Sr3BeN2O (P4/mmm), Ga substituting for Be, 1 in 4 / r2SCAN+rVV10 / ΔE_sub 2.29 eV
CuHf₄P (P4/mcc, No. 124), point defect Zn_Cu, 1 in every 4 substituted / r²SCAN / ΔE_sub -0.17 eV
SnZrS₂Te₂ (P3m1, No. 156), point defect In_Sn (next to 6 S), 1 in every 8 substituted / PET-OMAD-S (machine-learned potential) (remark: doubtful: it includes the strain energy of another functional's geometry) / ΔE_sub -0.12 eV
ilmenite-type NbLiO₃ (R3̄, No. 148), point defect S_O, 1 in every 24 substituted / HSE06 (remark: doubtful: the cell isn't fully relaxed) / ΔE_sub 3.47 eV
Al₂Ni (I4/mmm, No. 139), point defect Si_Al (10-fold site), 1 in every 20 substituted / r²SCAN / ΔE_sub -0.02 eV
CaYPd5Si2 (P4/mmm), Sc substituting for Y, 1 in 4 / PET-MAD-S 1.6 (machine-learned potential) / ΔE_sub 0.71 eV
WP₂ (Cmc2₁, No. 36), point defect Na_W, 1 in every 12 substituted / SevenNet-0 (machine-learned potential) / ΔE_sub 1.39 eV
AgNi₃Ca₂Sb₄ (P4̄m2, No. 115), point defect Au_Ag, 1 in every 4 substituted / PBEsol / ΔE_sub -0.24 eV